Ru2NiSi6 (I4/mmm, #139) by r2SCAN meta-GGA → N(E) within ~0.2 eV of EF 0.443 states/eV per atom
FeBi2Se4, sheet, +6% biaxial strain in its plane by DFT-LDA → N(E) within ~0.2 eV of EF 0.935 states/eV per atom, spin polarization P close to the Fermi level -76.36 %, largest local magnetic moment (spin contribution) 3.193 μ_B, ΔE vs. the undeformed cell 47.08 meV atom⁻¹, mean normal membrane stress (tension positive) 5.805 N/m
WIn2B2 (Imm2, #44), [100]–[010] shear strain: +3.38% by rSCAN → N(E) within ~0.2 eV of EF 0.316 states/eV per atom
PbSi5 (P3m1, #156) by AM05 → N(E) within ~0.2 eV of EF 0.173 states/eV per atom
InPbTe (R-3m, #166) by r2SCAN meta-GGA → N(E) within ~0.2 eV of EF 0.189 states/eV per atom
MoW2N3 (I4/mmm, #139), under 4 GPa pressure by r2SCAN meta-GGA → N(E) within ~0.2 eV of EF 0.288 states/eV per atom
BaCaVO4 (I4mm, #107), under biaxial strain of -3% in the (100) plane by DFT (PBE) (remark: doubtful: the k-mesh, or the interpolation on it, may be too coarse) → N(E) within ~0.2 eV of EF 0.370 states/eV per atom
Ni3PdIn2 (I4mm, #107) by r2SCAN meta-GGA → N(E) within ~0.2 eV of EF 0.489 states/eV per atom